[transition-state theory on rev-vdW-DF2//r2SCAN+rVV10] bare amorphous HfO2, tricarbonyl(trimethylenemethane)ruthenium adsorbed on a full inhibitor layer of (dimethylamino)trimethylsilane (bound by SiMe3(NMe2) → SiC3H9* + C2H6N*; 0.8 per nm²), 1.19 nm² cell (remark: not checked against measurements; one patch of a glass that a learned potential made; with estimated vibrations): Arrhenius activation energy of molecular desorption (250 °C) = 0.81 eV, log10 of the rate constant of molecular desorption in s⁻¹ (150 °C) = 8.2, log10 of the rate constant of molecular desorption in s⁻¹ (250 °C) = 10.0, log10 of the rate constant of molecular desorption in s⁻¹ (350 °C) = 11.3